* tetragonal Ba$_{4}$Bi$_{2}$Se [No. 139]: mBEEF hole effective mass m$_{h}$* harmonically averaged over directions 0.381 mₑ
* orthorhombic C$_{4}$H$_{10}$N$_{2}$O$_{2}$ [No. 62], (100) biaxial strain, ε = +0.8%: PBEsol+D3 hole effective mass m$_{h}$* harmonically averaged over directions 3.175 mₑ
* monoclinic Mg$_{2}$BeCd$_{2}$HgS$_{6}$ [No. 6]: LDA hole effective mass m$_{h}$* harmonically averaged over directions 0.432 mₑ
* monoclinic SnSeO$_{5}$ [No. 15]: r2SCAN (remark: doubtful) hole effective mass m$_{h}$* harmonically averaged over directions 3.072 mₑ